HfCl4 adsorbed on a full inhibitor layer of butanethiol (bound by BuSH → C4H9S* + ½ H2; 5.7 per nm²) on (2×2)-O/Ru(0001) with 1/4 ML of O at hcp sites (lateral cell area: 1.76 nm²) was studied in rev-vdW-DF2//r²SCAN+rVV10 (remark: not checked against measurements), where its molecular E_ads, negative for exothermic adsorption equals -0.29 eV.
Within transition-state theory on r²SCAN+rVV10, the reaction [C4H9S]* + Ru(cymene)(chd) → [C4H9S]Ru(cymene)* + chd (Ru(cymene)(chd) = (1,3-cyclohexadiene)(p-cymene)ruthenium) at a full inhibitor layer of butanethiol (bound by BuSH → C4H9S* + ½ H2; 5.6 per nm²), less one molecule per cell, on TiN(100) (clean surface) (1.78 nm² periodic slab, gas held at 10 Pa) (remark: not checked against measurements; from a constrained structure, not a true saddle; its electronic state is in doubt; the reference layer relaxed to a lower form; with estimated vibrations) is found to have an Arrhenius parameter Ea for the rate constant from the adsorbed state at 250 °C of 4.15 eV, a log10 of the prefactor of the reaction from the adsorbed state in s⁻¹ at 250 °C of 12.6, a log10 of the first-order rate constant for reaction of the adsorbed species, in s⁻¹, at 250 °C of -27.4 and a log10 of the reaction probability at 250 °C of -40.8.